Simulation summary

With GGA-PBE, we obtain for the HfTiN2(010) surface (Pmmn, No. 59) (slab thickness = 6.6 Å) a specific surface energy of 1.35 J/m^2.